Simulation summary

With DFT-r2SCAN, we obtain for an O vacancy near the interface of SiO2 on the (0001) and (000-1) faces of 4H-SiC (1.2 Å into the amorphous SiO2 from interface 2, the C face, (000-1), of 4H-SiC against SiO2, total charge 0, reaction: Si-Si + H2O → Si-OH + H-Si) (remark: one path at one site in one model; the top is that of the reactants' approach, before the bond breaks; the bond breaks after this top; not checked against measurements) an ETS − E(site⁰) − E(H2O, gas) of -0.44 eV. Calculations on an O vacancy near the interface of an amorphous SiO2 layer on a MoS2 monolayer (4.5 Å into the amorphous SiO2 from interface 1, total charge 0, reaction: Si-Si + H2O → Si-OH + H-Si) with HISS (remark: one path at one site in one model; may include a change elsewhere in the stack; not checked against measurements) yield an ETS − E(site⁰) − E(H2O, gas) of 2.06 eV. Calculations on V_O defect in the interface region of GeO2 on Ge(001) (5.1 Å into the amorphous GeO2 from interface 2, total charge 0, reaction: Ge-Ge + H2O → Ge-OH + H-Ge) with DFT-r2SCAN (remark: one path at one site in one model; may include a change elsewhere in the stack; the top is that of the reactants' approach, before the bond breaks; not checked against measurements) yield an ETS − E(site⁰) − E(H2O, gas) of 0.05 eV.